First-principles data

* gaseous RhCl(CO)3⁺, doublet, cation of: tricarbonylchlororhodium: ωB97X-D3(BJ) largest C–Rh–Cl bond angle 180 °